Calculated properties

Crystal; Case; Functional; r(Si–Sb_leaving) [Å]; Magnitude of the unstable-mode frequency [cm⁻¹]
the third transition state in the aqueous cleavage of the Si-Sb bond of SiH2(OH)-SbH2 (a cluster model of antimony-doped silicon) by HF2⁻ with NH4⁺; "3 further explicit waters, etchant at 1 mol/L, its parts already together, associative path; at this point: H transfer"; B3LYP-D4/C-PCM; 4.945; 996